{"formula": "SnSrTe2(101) surface", "sg": "Pmn2_1, #31", "xc": "r2SCAN", "surface energy σ [J/m^2]": 0.26}
{"formula": "CsCuMoS4", "sg": "I-4", "xc": "r2SCAN", "ΔHf [eV atom⁻¹]": -0.90}
{"formula": "Ag3O5S", "sg": "Cc, #9", "xc": "r2SCAN", "remark": "the magnetic order is undecided", "largest atomic magnetic moment [μ_B]": 0.33, "magnetisation μ0M [T]": 0.00, "energy by which FM order is favored over the best competing order [meV per magnetic atom]": 0.0}
{"formula": "3R-MoSeS", "xc": "r2SCAN+rVV10", "ΔHf [eV atom⁻¹]": -0.87}
{"formula": "KNaMg2H6", "sg": "R32", "xc": "r2SCAN", "ΔHf [eV atom⁻¹]": -0.32}
{"formula": "La2O2Te", "sg": "I4/mmm", "case": "face: (0 0 1), rich: Te", "xc": "r2SCAN", "(001) surface energy γ for the lowest-energy termination at the tellurium-rich limit [J/m^2]": 0.71}
{"formula": "AuPdLi2", "sg": "Fm-3m, #225", "xc": "r2SCAN", "atomic volume [Å3/atom]": 13.6}
{"formula": "Zr4Ca2C3O3(001) surface", "sg": "P2_1/m, #11", "case": "slab: large", "xc": "r2SCAN", "energy of hydrogen adsorption with the regularized-restored SCAN (r²SCAN) functional [eV]": -0.29}
{"formula": "CaRbCl3", "sg": "Pnma, #62", "xc": "r2SCAN+rVV10", "ΔHf [eV atom⁻¹]": -2.64}
{"formula": "RuMn4SiB2(102) surface", "sg": "I4/mcm, #140", "xc": "r2SCAN", "surface energy σ [J/m^2]": 2.15}
{"formula": "Sn3PbCs8Te12", "sg": "C2, #5", "xc": "HSE06+D3", "calculated bandgap [eV]": 1.28}
{"formula": "ordered Cd0.5Zn0.5S", "sg": "Pmn2_1, #31", "xc": "r2SCAN+rVV10", "ΔHf [eV atom⁻¹]": -0.86}
{"formula": "GdAlO3", "sg": "Ia-3", "xc": "r2SCAN", "volumetric mass density [g/cm³]": 6.41, "energy relative to competing phases [meV/atom]": 74, "E_coh per atom [eV atom⁻¹]": 6.73, "observed": "GdAlO3 (perovskite, Pnma): density = 7.44 g/cm³"}
{"formula": "pyrite-type Ir3Te8(10-11) surface", "sg": "R-3, #148", "xc": "r2SCAN", "remark": "on the second side of (10−11), next to Ir", "Ea(CH4(g) dissociative adsorption, r2SCAN) [eV]": 0.88, "energy barrier for CH4 dissociation from the molecularly adsorbed state (r²SCAN) [eV]": 0.95, "r2SCAN TS energy for CH4 dissociation relative to the gas-phase molecule and clean surface [eV]": 0.88}
{"formula": "Sn5Cu6(100) surface", "sg": "C2/c, #15", "xc": "RPBE", "surface energy σ [J/m^2]": 0.63}
{"formula": "Zn15Mg7YLiN16", "sg": "P3m1, #156", "xc": "r2SCANh", "volumetric mass density [g/cm³]": 5.59}
{"formula": "ScCsF4", "sg": "P-62m, #189", "xc": "r2SCAN", "ΔHf [eV atom⁻¹]": -3.88}
{"formula": "α-WB(112) surface", "sg": "I4_1/amd, #141", "xc": "r2SCAN", "ΔE_ads of undissociated NH3 at the r²SCAN level [eV]": -1.32}
{"formula": "V3LaO9", "sg": "P6_3/m, #176", "xc": "r2SCAN", "Wulff-averaged surface energy [J/m^2]": 0.40, "flatness of the equilibrium crystal shape": 1, "particle elongation (Gibbs–Wulff construction)": 1.26, "formation energy of a 5 nm nanoparticle [eV atom⁻¹]": -2.698}
{"formula": "Ni3Ru2Al6", "sg": "Immm", "case": "(101) surface, no spin", "xc": "r2SCAN", "surface energy σ [J/m^2]": 2.16}
{"formula": "TaCuF6", "sg": "R-3, #148", "xc": "r2SCAN", "flatness of the equilibrium crystal shape": 1, "particle elongation (Gibbs–Wulff construction)": 1.12, "formation energy of a 5 nm nanoparticle [eV atom⁻¹]": -2.891}
{"formula": "half-Heusler SnPtHf", "case": "neutral missing Sn atom (v_Sn), μ_Sn at the Sn-rich limit", "xc": "r2SCAN", "E_form [eV]": 4.78}
{"formula": "V7Mg3C8", "sg": "I4/m, #87", "xc": "r2SCAN", "magnetic moment per atom [Bohr magnetons per atom]": 0.00}
{"formula": "zinc-blende BeSe", "sg": "F-43m", "case": "face: (0 0 1)", "xc": "r2SCAN+rVV10", "surface energy of the most stable (001) termination [J/m^2]": 1.12}